First-principles data

1. Pd5GaP (P4/mmm): optB88-vdW DOS within ~0.2 eV of E_F 0.140 states/eV per atom